DFT results

HSE06 hybrid DFT gives PbBiAsF2 (space group R3m) (remark: without spin-orbit coupling) a calculated band gap of 0.2 eV.

r2SCAN meta-GGA gives LaGaN2 (space group I-42d) a density of 6.77 g/cm³, an energy above competing phases of 146 meV/atom and a cohesive energy of 5.05 eV/atom.